V_O defect in amorphous In2O3 was studied in HISS (remark: a learned potential made the glass; not checked against measurements), where its σ(Em) for long-range migration from the deepest site, over samples, q = +2 equals 0.23 eV.
oxygen vacancy in 3:2:1 amorphous In-Ga-Zn oxide (In:Ga:Zn cation ratio) was studied in r²SCAN (remark: a learned potential made the glass; not checked against measurements), where its σ(Em) for long-range migration from the deepest site, over samples, q = +2 equals 0.15 eV.
H at an interstitial site in amorphous Ga-Zn oxide (Ga:Zn = 5:1 at. ratio) was studied in HISS (remark: a learned potential made the glass; the activation energy is too high, to judge by measurements), where its σ(Em) for long-range migration from the deepest site, over samples, q = +1 equals 0.31 eV.
Within HSE06, H interstitial in 3:1:2 (In:Ga:Zn) amorphous In-Ga-Zn oxide (remark: a learned potential made the glass; the activation energy is too high, to judge by measurements) is found to have a σ(Em) for long-range migration from the deepest site, over samples, q = +1 of 0.16 eV.
H at an interstitial site in amorphous Ga-Zn oxide (Ga:Zn = 2:1 at. ratio) was studied in HSE06 (remark: a learned potential made the glass; the activation energy is too high, to judge by measurements), where its σ(Em) for long-range migration from the deepest site, over samples, q = +1 equals 0.11 eV.
an O vacancy in amorphous In-Ga oxide (In:Ga = 1:1) was studied in HSE06 (remark: a learned potential made the glass; not checked against measurements), where its σ(Em) for long-range migration from the deepest site, over samples, q = +2 equals 0.29 eV.
H interstitial in 2:3:1 (In:Ga:Zn) amorphous In-Ga-Zn oxide was studied in r²SCAN (remark: a learned potential made the glass; the activation energy is too high, to judge by measurements), where its σ(Em) for long-range migration from the deepest site, over samples, q = +1 equals 0.16 eV.
oxygen vacancy in amorphous mixed In–Zn oxide, metal ratio In:Zn = 1:2 was studied in HSE06 (remark: a learned potential made the glass; not checked against measurements), where its σ(Em) for long-range migration from the deepest site, over samples, q = +2 equals 0.12 eV.
Within HISS, H at an interstitial site in amorphous In-Zn oxide (In:Zn = 2:1 at. ratio) (remark: a learned potential made the glass; the activation energy is too high, to judge by measurements) is found to have a σ(Em) for long-range migration from the deepest site, over samples, q = +1 of 0.22 eV.
V_O in low-density a-InGaZnO4 (5.24 g/cm³) was studied in HSE06 (remark: a learned potential made the glass; not checked against measurements), where its σ(Em) for long-range migration from the deepest site, over samples, q = +2 equals 0.23 eV.
H at an interstitial site in amorphous In-Zn oxide (In:Zn = 5:1 at. ratio) was studied in HISS (remark: a learned potential made the glass; the activation energy is too high, to judge by measurements), where its σ(Em) for long-range migration from the deepest site, over samples, q = +1 equals 0.18 eV.
interstitial H in amorphous In-Zn oxide (In:Zn = 1:5) was studied in DD-PBE0 (remark: a learned potential made the glass; the activation energy is too high, to judge by measurements), where its σ(Em) for long-range migration from the deepest site, over samples, q = +1 equals 0.12 eV.